First-principles data

| crystal | case | method | remark | intensity-weighted band centre (harmonic) [cm^-1] |
|---|---|---|---|---|
| α-cristobalite SiO2(101) with a single-silanol density of 4.9 nm⁻² | band of the Si-O stretch of OH bonded to Si (mixed with the motion of the slab's own bonds; 2 modes per cell) at the reacting site before the step O-HfCl3* + NH3 → O-HfCl2(NH2)* + HCl (earlier: HfCl4 binds at O-H and loses Cl as HCl), 1.6 nm² surface cell | rev-vdW-DF2 | such values missed their lab check in r2SCAN+rVV10 | 957 |